CaP4 (space group P21/c) | LDA (remark: doubtful: the gap is so narrow that the bands may be inverted) | hole mass (harmonic mean over directions) 0.514 m_e
vacancy-ordered double perovskite cesium hexachloroplatinate (space group Fm-3m), -0.8% uniaxial deformation along [110] | HSE06 (remark: doubtful) | hole mass (harmonic mean over directions) 3.735 m_e
oxammite (C2H10N2O5), at a pressure of 8 GPa | r²SCAN+D3(BJ) (remark: doubtful) | hole mass (harmonic mean over directions) 2.511 m_e
monoclinic zinc tungstate, biaxially strained by +1% in the (010) plane | GAM (remark: doubtful) | hole mass (harmonic mean over directions) 2.165 m_e
ordered As2S1.5Te1.5, nanosheet, isotropic in-plane strain of -1.5% | PBEsol | hole mass (harmonic mean over directions) 0.268 m_e | energy relative to the unstrained cell 2.679 meV/atom | mean in-plane stress, positive in tension -1.121 N/m
Cd2Hg2Te3S (space group P1) | r2SCAN (remark: doubtful: the gap is so narrow that the bands may be inverted) | hole mass (harmonic mean over directions) 0.083 m_e
NbSeSH (space group R3m), uniaxial strain ∥ [11-20]: -4.5%, transverse dimensions constant | AM05 | hole mass (harmonic mean over directions) 0.770 m_e
Cs3TeO3F3 (space group R3) | r²SCAN+D3(BJ) (remark: doubtful) | hole mass (harmonic mean over directions) 7.479 m_e